Simulation summary

Q: What does r2SCAN+SOC give for rhombohedral AuBa₂Mg (space group #160)?
A: The density of states within about 0.2 eV of the Fermi level is 0.901 states/eV per atom and the mean Fermi velocity is 3.304 10⁵ m/s.

Task: estimate the rMS-RPBEl result for Se substituting for V in tetragonal LaVO4 (space group I41/amd) (1 in 8) (remark: doubtful: it includes the strain energy of another functional's geometry).
Answer: substitution energy 8.2 eV

Task: estimate the PET-OMat-S (machine-learned potential) result for a neutral K interstitial in KCaAs (space group P4/nmm) (24-atom cell, from the pure elements).
Answer: defect formation energy 0.8 eV

Task: estimate the HISS result for the (010) surface of Zr2CrN3 (space group Immm) (6.7 Å film).
Answer: density of states within about 0.2 eV of the Fermi level 0.100 states/eV per atom, spin polarisation near the Fermi level -72.77 % and largest spin moment on one atom 3.152 μB

Q: What does SCAN give for lead at the tin position (7-fold site) in rhombohedral Pt₃Sn₄ (space group #166) (25% Pb doping)?
A: The density of states within about 0.4 eV of the Fermi level is 0.322 states/eV per atom.

Task: estimate the r2SCAN+rVV10 result for the (101̄0) face of rhombohedral AgCuF₆ (space group #148) (6.1 Å thin film).
Answer: ionization energy 9.1 eV

Task: estimate the hybrid DFT (HSE06) result for Al substituting for Nb (6-fold site) in Nb3B2 (space group P4/mbm) (1 in 18).
Answer: density of states within about 0.4 eV of the Fermi level 0.261 states/eV per atom

Q: What does GAM give for copper at the iron position (site 2 of 4) in monoclinic Fe₈Hf₃Sn (space group #8) (on 1 of 24 sublattice sites) (remark: doubtful: it includes the strain energy of another functional's geometry)?
A: The substitution energy is 0.9 eV.